Calculated properties

At the harmonic transition-state theory on r2SCAN+rVV10//rev-vdW-DF2 level, Ir(cod)(Cp)* → Ir(cyclo[CCH<sub>2</sub>CH<sub>2</sub>CHCHCH<sub>2</sub>CH<sub>2</sub>CH])(Cp)* + H* on Ir(100) (cod: 1,5-cyclooctadiene) (remark: the same calculation in rev-vdW-DF2 missed its lab check on barriers) shows a log10 k<sub>fwd</sub> (s⁻¹) at 200 °C of 5.7, a log10 k<sub>fwd</sub> (s⁻¹) at 300 °C of 7.0, a log10 k<sub>fwd</sub> (s⁻¹) at 400 °C of 7.9 and a log10 of the reaction probability per gas-surface collision at 300 °C of 0.0.